Computed values

clean, unfunctionalized surface of amorphous HfO₂, reaction Ru(PhEt)(Et-chd) → Ru(PhEt)* + Et-chd (Ru(PhEt)(Et-chd) = (1-ethyl-1,4-cyclohexadiene)(ethylbenzene)ruthenium), cell footprint 1.19 nm² / rev-vdW-DF2//r2SCAN+rVV10 (remark: not checked against measurements; one patch of a glass that a learned potential made) / reaction energy (from the separated reactants to the adsorbed products): -1.00 eV / reaction energy (from the separated reactants to the separated products): -0.24 eV
clean TiN(100) surface, reaction Ru(tmm)(CO)3 → Ru(tmm)(CO)2* + CO* (Ru(tmm)(CO)3 = tricarbonyl(trimethylenemethane)ruthenium) at a full inhibitor layer of phenylphosphonic acid (bound by PhPO3H2 → PC6H6O3* + ½ H2; 4.5 per nm²), lateral cell area 1.78 nm², under 10 Pa of gas / transition-state theory on optB88-vdW//r2SCAN+rVV10 (remark: not checked against measurements; from a constrained structure, not a true saddle; its electronic state is in doubt; the final products' energy is unknown; with estimated vibrations) / log10 of the net rate per site in s⁻¹, ignoring competing reactions (150 °C): -49.7 / log10 of the net rate per site in s⁻¹, ignoring competing reactions (250 °C): -40.6 / log10 of the net rate per site in s⁻¹, ignoring competing reactions (350 °C): -34.5
amorphous SiO2 with 4.1 OH per nm², reaction O-H* + MoO2Cl2 → O-MoO2Cl* + HCl at a full inhibitor layer of phenylphosphonic acid (bound by PhPO3H2 + OH* → PC6H6O3* + H2O; 3.4 per nm²), 1.45 nm² cell / HSE06-D3(BJ)//r2SCAN+rVV10 (remark: not checked against measurements; a higher saddle may lie on the way; a surface atom is drawn up, over an unknown barrier; an unconfirmed saddle; one patch of a glass that a learned potential made; the slab has a lower form) / transition-state energy (relative to the separated reactants): 1.19 eV / activation barrier (from the adsorbed state): 2.41 eV